First-principles data

## tetragonal CdMg2O4Zn (110) (P4mm, No. 99), 6.6 Å film
MACE-MPA-0 (machine-learned potential) results
specific surface energy: 0.59 J m-2

## InGa3Se2S2 (P3m1), neutral S-on-In antisite, 32-atom cell
HSE06@PBE results
calculated E_LUMO − E_HOMO: 0.925 eV
total magnetic moment per cell: 1 μB
max. atomic spin moment m_s: 0.294 μB

## Bi3SbTe6, neutral antimony-on-tellurium antisite (Sb_Te) (site 1 of 6) in a sheet, 20-atom cell, from the pure elements
GGA-PBE results
energy of formation: 1.22 eV

## rhombohedral aluminium carbide (11-20), 5.0 Å film
LDA results
specific surface energy: 2.22 J m-2

## orthorhombic MoSi6W2 (Fmmm, No. 69), niobium at the tungsten position (Nb_W), 1 in 6
optB88-vdW results
remark: doubtful: it includes the strain energy of another functional's geometry
ΔE_sub: -0.36 eV

## tetragonal Fe2SSe (P4mm, No. 99), two-dimensional (2D) nanosheet, 3 layers
LDA results
remark: doubtful
E_vac − E_F: 4.59 eV

## hexagonal AgCo (11-20) (P-6m2, No. 187), 6.8 Å film
GGA-PBE results
specific surface energy: 0.98 J m-2

## trigonal Mo2N6Ta3W (P3, No. 143)
PET-OMat-S (machine-learned potential) results
formation energy from the elements: -0.80 eV per atom

## Mo4Se7Te (P3m1), neutral Te-on-Mo antisite (site 4 of 4), 48-atom cell
r²SCAN+rVV10 results
remark: doubtful
total magnetic moment per cell: 0.373 μB
max. atomic spin moment m_s: 0.093 μB

## orthorhombic H2NNa (Fddd, No. 70), carbon at the nitrogen position (C_N), 1 in 8
AM05 results
total magnetic moment per cell: 0.999 μB
max. atomic spin moment m_s: 0.393 μB

## tetragonal Cl2MgNa4Te2 (100) (I4/mmm, No. 139), 5.9 Å film
PET-OMat-S+D3(BJ) (machine-learned potential) results
specific surface energy: 0.24 J m-2

## trigonal LaY (P3m1, No. 156), potassium at the lanthanum position (K_La) (site 1 of 2), 7.14% K
r²SCAN results
mean density of states in a window of roughly ±0.4 eV centred on E_F: 1.435 states/eV per atom

## monoclinic Mo3S6Se2W (Cm, No. 8), neutral sulfur vacancy (V_S) (site 5 of 6), 24-atom cell
optB86b-vdW results
calculated E_LUMO − E_HOMO: 0.078 eV

## wurtzite GeSi (11-20) (P6_3mc, No. 186), 7.8 Å film, hydrogen-capped
HSE06@PBE results
EA: 2.84 eV

## tetragonal Ag3Br2I (110) (I4/mmm, No. 139), 8.7 Å film
GGA-PBEsol results
E_vac − E_VBM: 5.25 eV

## monoclinic GeN4SiSn (P2_1/m, No. 11)
PET-OMat-S (machine-learned potential) results
G_Hill: 70.28 GPa
VRH Young's modulus: 184.6 GPa
Poisson's ratio (Voigt–Reuss–Hill average): 0.313
Vickers hardness (empirical model): 10.61 GPa
longitudinal sound velocity v_l (polycrystalline): 7.259 km/s
transverse acoustic velocity v_T in polycrystalline form: 3.786 km/s

## tetragonal C2Fe3 (110) (I4/mmm, No. 139), 8.0 Å film
GGA-PBE results
mean density of states in a window of roughly ±0.2 eV centred on E_F: 0.697 states/eV per atom
spin polarisation in the vicinity of the Fermi level: -48.51 %
max. atomic spin moment m_s: 2.026 μB

## rhombohedral Al2AsGa2P3 (11-20) (R3m, No. 160), 9.8 Å film
PET-OMat-S (machine-learned potential) results
specific surface energy: 0.76 J m-2

## trigonal AlMoSi (P3_212, No. 153)
MS2 results
mean density of states in a window of roughly ±0.4 eV centred on E_F: 0.438 states/eV per atom

## Se4SnZr, neutral selenium-on-tin antisite (Se_Sn) in a sheet, 36-atom cell
HSE results
remark: doubtful: the step to a band edge, which was taken from another method's bands, may not hold here
EA: 5.94 eV

## rhombohedral HgMgSeTe (11-20) (R3m, No. 160), 8.9 Å film
HSE06@PBE results
E_vac − E_VBM: 5.92 eV

## PbBr2 (P63mc), sheet, 1 layer
LDA results
cleaving energy: 0.13 J m-2

## rhombohedral CdSe2Zn (11-20) (R3m, No. 160), 12.6 Å film
LDA results
EA: 4.61 eV

## sapphire (aluminium oxide)
rigid-ion Morse (force field) results
compression modulus: 275 GPa
observed: bulk modulus 251 GPa (corundum, adiabatic)